## InAlS3 in P63/mmc
DFT-PBE results
hole effective mass (harmonic mean over directions): 0.803 m_e